Calculated properties

formula, symmetry, case, theory, remark, result
tantalum molybdenum sulfide (Ta₂Mo₃S₁₀), -, "V_{S}⁰ (site 1 of 5) in a sheet, supercell of 30 atoms", HISS+SOC, -, theoretical gap between the highest occupied and lowest unoccupied levels 0.019 eV
silver cadmium tin selenide (Ag₂CdSnSe₄), "Pm, monoclinic", -, HSE06 hybrid DFT, -, theoretical gap between the highest occupied and lowest unoccupied levels 0.024 eV
AlGa₃As₂Sb₂, "P1, triclinic", -, HSE06 hybrid DFT, -, theoretical gap between the highest occupied and lowest unoccupied levels 0.109 eV
strontium zinc oxide (SrZnO₂), "P3₁21, trigonal", "P_{O}, 1-in-18 replacement", DD-RSH-CAM, -, theoretical gap between the highest occupied and lowest unoccupied levels 2.811 eV; total spin magnetic moment of the cell 1 μB; largest atomic spin magnetic moment 0.400 μB
ε-iron monosilicide, -, -, DFT (PBEsol), -, theoretical gap between the highest occupied and lowest unoccupied levels 0.135 eV
AlGa₆N₃P₄, "R3m, rhombohedral", "N_{P}⁰ (site 2 of 4), supercell of 56 atoms", r2SCAN+D4, -, theoretical gap between the highest occupied and lowest unoccupied levels 0.000 eV
Zn₃Cd₃SSe₅, "P3m1, trigonal", "V_{Se}⁰ (site 3 of 5), supercell of 36 atoms", GW (G0W0@r2SCAN), -, theoretical gap between the highest occupied and lowest unoccupied levels 1.933 eV
Al₁₃Ge₂P₁₀Sb₅, "C2, monoclinic", large pair separation, HISS, -, theoretical gap between the highest occupied and lowest unoccupied levels 0.705 eV
indium gallium arsenide (InGaAs₂), "Pmc2₁, orthorhombic", "V_{Ga}⁰, supercell of 32 atoms", DFT-LDA, -, theoretical gap between the highest occupied and lowest unoccupied levels 0.000 eV
Sr2AlGeAs, P-1, -, DFT (PBEsol), -, theoretical gap between the highest occupied and lowest unoccupied levels 0.077 eV
HfZrZn₂ intermetallic, "P4/mmm, tetragonal", -, mBEEF, -, theoretical gap between the highest occupied and lowest unoccupied levels 0.000 eV
AlInB₂P₄, "Pmm2, orthorhombic", "Al_{P}⁰ (site 2 of 3), supercell of 32 atoms", DFT-LDA, -, theoretical gap between the highest occupied and lowest unoccupied levels 0.169 eV
Ba2AgCuTe2F2, P-4m2, "neutral F vacancy (site 2 of 2), 32-atom cell", DD-RSH-CAM, -, theoretical gap between the highest occupied and lowest unoccupied levels 1.229 eV; total spin magnetic moment of the cell 1 μB; largest atomic spin magnetic moment 0.029 μB
Zn3N2, Ia-3, "As substituting for N (site 2 of 2), 1 in 16", DFT (PBEsol), -, theoretical gap between the highest occupied and lowest unoccupied levels 0.000 eV
SnCdPAs, "P1, triclinic", -, DFT (PBEsol), -, theoretical gap between the highest occupied and lowest unoccupied levels 0.000 eV
scandium aluminum nitride (ScAl₂N₃), "P3m1, trigonal", "V_{Al}⁰ (site 2 of 4), supercell of 48 atoms", HSE06 hybrid DFT, -, theoretical gap between the highest occupied and lowest unoccupied levels 1.562 eV; total spin magnetic moment of the cell 3.003 μB; largest atomic spin magnetic moment 0.554 μB
rubidium sodium scandium bromide (Rb₂NaScBr₆), "I4/m, tetragonal", "Te_{Br} (2-fold site), 1-in-30 replacement", revM06, -, theoretical gap between the highest occupied and lowest unoccupied levels 2.920 eV; total spin magnetic moment of the cell 1 μB; largest atomic spin magnetic moment 0.599 μB
orthorhombic zinc silicon nitride, "Pna2₁, orthorhombic", "Ta_{Zn}, 1-in-8 replacement", HSE06 hybrid DFT, -, theoretical gap between the highest occupied and lowest unoccupied levels 0.574 eV
bismuth gallium oxide (BiGaO₃), "Pmc2₁, orthorhombic", "Ge_{Bi}, 1-in-6 replacement", DD-RSH-CAM, -, theoretical gap between the highest occupied and lowest unoccupied levels 2.094 eV; total spin magnetic moment of the cell 1 μB; largest atomic spin magnetic moment 0.181 μB
sodium molybdenum fluoride (Na₂MoF₆), "P3̄1m, trigonal", -, LC-ωPBE, -, theoretical gap between the highest occupied and lowest unoccupied levels 8.538 eV; largest atomic spin magnetic moment 1.318 μB
tin antimonide (Sn₃Sb₄), "P4̄3m, cubic", "Snᵢ⁰, supercell of 28 atoms", HSE06 hybrid DFT, -, theoretical gap between the highest occupied and lowest unoccupied levels 0.000 eV
Pb₃SSe₂, "P1̄, triclinic", -, DFT (PBEsol), -, theoretical gap between the highest occupied and lowest unoccupied levels 0.185 eV
LiFeW2O8, C2/c, "neutral O vacancy (site 3 of 4), 48-atom cell", PBE0-1/3, not the ground state, theoretical gap between the highest occupied and lowest unoccupied levels 2.388 eV; total spin magnetic moment of the cell 18 μB; largest atomic spin magnetic moment 4.255 μB
Pt₂S₃Se, -, "vanadium-on-Pt substitution (site 3 of 3) in a sheet, 1-in-12 replacement", DFT (PBEsol), -, theoretical gap between the highest occupied and lowest unoccupied levels 0.053 eV